First-principles data

[ωB97M-V/SMD//B3LYP-D4] the aqueous cleavage of the Si-Si bond of SiH-Si across the dimer of a nine-atom cage cut from Si(100) and capped with H (a cluster model of silicon) by F⁻, 3 further explicit waters, etchant at 1 mol/L, associative path (remark: this method missed its lab check): electronic energy of the product complex relative to the separated reactants = -84.4 kJ/mol